r2SCAN predicts that orthorhombic Ba4AgGa3 (space group Pmm2, #25) has a nearest-neighbour bond length d(Ag–Ga) of 2.59 angstrom, a closest Ga–Ga contact distance of 2.60 angstrom and a nearest-neighbour bond length d(Ba–Ga) of 3.45 angstrom.

r2SCAN gives orthorhombic Ca2Rh2ZnAl (space group Ibam, #72) a nearest-neighbour bond length d(Rh–Al) of 2.47 angstrom, a nearest-neighbour bond length d(Rh–Zn) of 2.58 angstrom and a nearest-neighbour bond length d(Ca–Rh) of 3.02 angstrom.

r2SCAN predicts that tetragonal Ta2NbRh3 (space group P4/mmm, #123) has a nearest-neighbour bond length d(Ta–Rh) of 2.76 angstrom and a nearest-neighbour bond length d(Nb–Rh) of 2.80 angstrom.

r2SCAN predicts that rhombohedral Zr2V3Mn (space group R-3m, #166) has a nearest-neighbour bond length d(V–Mn) of 2.58 angstrom and a nearest-neighbour bond length d(Zr–V) of 3.02 angstrom.

r2SCAN gives hexagonal BaPtPbH2 (space group P6_3/mmc, #194) a nearest-neighbour bond length d(Pt–H) of 1.67 angstrom, a nearest-neighbour bond length d(Pt–Pb) of 2.81 angstrom and a nearest-neighbour bond length d(Ba–H) of 2.89 angstrom.

r2SCAN gives rhombohedral Co3AuSi6 (space group R-3m, #166) a nearest-neighbour bond length d(Co–Si) of 2.28 angstrom and a nearest-neighbour bond length d(Co–Au) of 2.55 angstrom.

r2SCAN+U gives Rb3CaNi2F9 (space group P-3m1) a nearest-neighbour bond length d(Ni–F) of 2.01 angstrom, a nearest-neighbour bond length d(Ca–F) of 2.22 angstrom and a nearest-neighbour bond length d(Rb–F) of 2.92 angstrom.

r2SCAN gives HoIrSi3 (space group I4mm) a nearest-neighbour bond length d(Ir–Si) of 2.32 angstrom and a nearest-neighbour bond length d(Ho–Si) of 3.05 angstrom.

r2SCAN gives tetragonal CaNi4In2 (space group I4/mcm, #140) a closest Ni–Ni contact distance of 2.45 angstrom, a nearest-neighbour bond length d(Ni–In) of 2.55 angstrom and a nearest-neighbour bond length d(Ca–Ni) of 3.04 angstrom.

r2SCAN predicts that tetragonal FeRh5Ir2 (space group I4/mmm, #139) has a nearest-neighbour bond length d(Rh–Ir) of 2.68 angstrom and a nearest-neighbour bond length d(Fe–Rh) of 2.69 angstrom.

r2SCAN predicts that monoclinic Mo5Al (space group C2/m, #12) has a closest Mo–Mo contact distance of 2.67 angstrom and a nearest-neighbour bond length d(Mo–Al) of 2.74 angstrom.

r2SCAN predicts that tetragonal Ni12AlSn3 (space group P4/mmm, #123) has a nearest-neighbour bond length d(Ni–Al) of 2.48 angstrom, a closest Ni–Ni contact distance of 2.48 angstrom and a nearest-neighbour bond length d(Ni–Sn) of 2.59 angstrom.

r2SCAN gives monoclinic CuZnP (space group C2, #5) a nearest-neighbour bond length d(Cu–P) of 2.31 angstrom and a nearest-neighbour bond length d(Zn–P) of 2.35 angstrom.

r2SCAN predicts that tetragonal CrCo4Ga3 (space group P4/mmm, #123) has a nearest-neighbour bond length d(Co–Ga) of 2.46 angstrom and a nearest-neighbour bond length d(Cr–Co) of 2.46 angstrom.

r2SCAN gives Pu2O(PO4)2 (space group Cmce) a nearest-neighbour bond length d(P–O) of 1.52 angstrom and a nearest-neighbour bond length d(Pu–O) of 2.06 angstrom.

r2SCAN predicts that tetragonal Ba8SrMg4H (space group I4/m, #87) has a nearest-neighbour bond length d(Ba–H) of 2.92 angstrom, a nearest-neighbour bond length d(Sr–H) of 3.11 angstrom, a nearest-neighbour bond length d(Sr–Mg) of 3.68 angstrom and a nearest-neighbour bond length d(Ba–Mg) of 3.69 angstrom.